r2SCAN+D3(BJ) run on beta-tin [No. 141] (remark: doubtful: it includes the strain energy of another functional's geometry) finished: relative energy vs. the Pm-3m polymorph = -41.48 meV per atom